Crystal	Symmetry	Case	Functional	Remark	Result
clean InP(110) surface	-	W atom (in F5W; bonded to 5 F, and to P of the surface) of the adsorbed product of the step WF6 → WF5* + F*, coverage 0.68 per nm²	r²SCAN on r²SCAN+rVV10 geometries	the product may have lower forms; less sure, as electrons probably drifted into a level that the hole pulls down	Bader charge of W with the core hole (hole charge included) 2.61 e; core-hole-induced increase in the adsorbate's Bader electron count (overestimates CT) 1.03
bare (110)-oriented tungsten surface	-	surface W atom (bonded to 10 W, and to O and C of the adsorbate; 0.1 Å above the adsorbate-free surface's top heavy atom; one of 5 alike) beside the adsorbed product of the step W(CO)5* → W(CO)4* + CO* (earlier: W(CO)6 dissociates at its bond to CO), coverage 0.88 per nm²	r²SCAN on r²SCAN+rVV10 geometries	the product may have lower forms	ground-state q_Bader(W) 0.40 e; Bader charge of W with the core hole (hole charge included) -0.17 e; spread of initial-state W 4f7/2 binding-energy shifts over like sites (maximum minus minimum) 0.28 eV
bare (111)-oriented iridium surface	-	W atom (in F5W; bonded to 5 F, and to Ir of the surface) of the adsorbed product of the step WF6 → WF5* + F*, coverage 0.98 per nm²	r²SCAN on r²SCAN+rVV10 geometries	the product may have lower forms	ground-state q_Bader(W) 2.87 e; Bader charge of W with the core hole (hole charge included) 2.48 e; core-hole-induced increase in the adsorbate's Bader electron count (overestimates CT) 1.19
zirconium disilicide (ZrSi2)	Cmcm	W_{i} diffusion, axes c < a < b	DFT (r2SCAN)	-	net Bader charge of the W atom in the transition state -0.26 e; magnetic moment of W at the transition state 0 μB; transition-state relaxation volume 20.0 Å³; closest W-Si contact in the saddle-point configuration 2.40 angstrom; closest W-Zr contact in the saddle-point configuration 2.75 angstrom
2H-tungsten(IV) sulfide	-	pair made of a niobium-for-tungsten substitution and a sulfur vacancy, 2H polytype, at the measured lattice, charge -1	DFT (r2SCAN)	-	average partial charge from Bader analysis of 2 tungsten atoms 2.5 Å away from the defect center 1.08 e; average partial charge from Bader analysis of 2 sulfur atoms 2.5 Å away from the defect center -0.76 e; S Bader charge (one atom, 2.6 Å from the defect center) -0.75 e; average partial charge from Bader analysis of 2 sulfur atoms 3.3 Å away from the defect center -0.72 e; average partial charge from Bader analysis of 2 tungsten atoms 3.4 Å away from the defect center 1.32 e; average partial charge from Bader analysis of 2 sulfur atoms 3.4 Å away from the defect center -0.72 e
hydroxylated (-111) face of monoclinic-phase HfO2 bearing 2.3 terminal and 2.3 bridging OH groups per square nanometer	-	W atom (bonded to 4 N, and to O of the surface) of intact adsorbed W(NtBu)2(NMe2)2, coverage 0.57 per nm²	r²SCAN on r²SCAN+rVV10 geometries	at best metastable, as a reacted form is lower	ground-state q_Bader(W) 2.47 e; Bader charge of W with the core hole (hole charge included) 2.23 e; core-hole-induced increase in the adsorbate's Bader electron count (overestimates CT) 0.24
ruthenium monosilicide (RuSi)	Pm-3m	tungsten-for-silicon substitution	DFT (r2SCAN)	-	q_Bader(W) 1.05 e; W magnetic moment 0 μB; trace of the relaxation volume tensor 7.6 Å³; shortest W-Ru interatomic distance 2.56 angstrom; shortest W-Si interatomic distance 2.93 angstrom
α-cristobalite SiO2(101) with 4.9 single silanols per nm²	-	W atom (in F4HO2W; bonded to 4 F and O, and to O of the surface) of the adsorbed product of the step O-WF5* + H2O2 → O-WF4(OOH)* + HF (earlier: WF6 binds at O-H and loses F as HF), coverage 0.61 per nm²	r²SCAN on r²SCAN+rVV10 geometries	the product may have lower forms; less sure, as electrons probably drifted into a level that the hole pulls down	Bader charge of W with the core hole (hole charge included) 3.08 e; core-hole-induced increase in the adsorbate's Bader electron count (overestimates CT) 0.35
clean NiSi(010) slab (Miller indices referred to the Pnma cell with b shortest)	-	W atom (in Cl4W; bonded to 4 Cl, and to Si and Ni of the surface) of reacted WCl5 (split into Cl4W (on Ni and Si) and Cl (on Si)), coverage 0.89 per nm²	r²SCAN on r²SCAN+rVV10 geometries	the thin slab distorts; the surface is metastable, as it has a lower form; other products may be lower	ground-state q_Bader(W) 1.37 e; Bader charge of W with the core hole (hole charge included) 0.92 e; ground-state spin moment on the tungsten atom 1.43 μB; local spin moment of W in the presence of the core hole 1.24 μB; core-hole-induced increase in the adsorbate's Bader electron count (overestimates CT) 1.24
W atom dissolved interstitially in amorphous TiO2	-	charge +6, mean over cells' lowest sites	DFT (r2SCAN)	a learned potential made the glass	QTAIM charge of W 3.10 e; total spin magnetic moment 0.0 μB